Simulation summary

1. BiPd$_{8}$P$_{3}$ in #8: AM05 (remark: doubtful: it includes the strain energy of another functional's geometry) enthalpy of mixing ΔH$_{mix}$ from the Cmc21 end members Pd$_{2}$P and Pd$_{2}$Bi -7.381 meV per atom
2. Bi$_{3}$Pd$_{8}$P in #8: hybrid DFT (HSE06) (remark: doubtful: the cell and its end members may not have kept one structure) enthalpy of mixing ΔH$_{mix}$ from the Cmc21 end members Pd$_{2}$P and Pd$_{2}$Bi -6.765 meV per atom